Computed values

## wurtzite GaN with Sr on 8.33% of the cation sites and Sn on 8.33% of the cation sites, stress-free, one quasi-random Ga40Sr4Sn4N48 cell
DFT-LDA results
remark: not checked against measurements
ε<sub>11</sub>^S (static, ⊥ c): 10.98
static relative permittivity ε<sub>r</sub> along c at constant strain: 12.26

## P-doped wurtzite GaN (2.08% anion substitution), Ga<sub>48</sub>PN<sub>47</sub> supercell, zero stress
DFT-LDA results
remark: not checked against measurements
ε<sub>11</sub>^S (static, ⊥ c): 9.90
static relative permittivity ε<sub>r</sub> along c at constant strain: 10.92

## Cd-doped wurtzite ZnS with Cd on 33.3% of cation sites, 0 GPa, Zn<sub>32</sub>Cd<sub>16</sub>S<sub>48</sub> quasirandom supercell, single configuration
HSE06 hybrid DFT results
remark: not checked against measurements
ε<sub>11</sub>^S (static, ⊥ c): 8.37
static relative permittivity ε<sub>r</sub> along c at constant strain: 8.91
high-frequency dielectric constant perpendicular to the c axis: 5.10
ε<sub>∞</sub> parallel to c: 5.19

## wurtzite-type ZnO containing Ge at 2.08% of cation sites and charge-balancing cation vacancies at 2.08% of cation sites, 0 GPa, Zn<sub>46</sub>GeO<sub>48</sub> quasirandom supercell, single configuration
DFT (PBEsol) results
remark: not checked against measurements
ε<sub>11</sub>^S (static, ⊥ c): 10.21
static relative permittivity ε<sub>r</sub> along c at constant strain: 11.26

## Cd-doped wurtzite ZnO with Cd on 8.33% of cation sites, (0001) film, equibiaxial strain -3%, one SQS realization, cell contents Zn<sub>44</sub>Cd<sub>4</sub>O<sub>48</sub>
DFT-LDA results
remark: not checked against measurements; the gap is narrow, which makes responses unsure
ε<sub>11</sub>^S (static, ⊥ c): 9.67
static relative permittivity ε<sub>r</sub> along c at constant strain: 10.08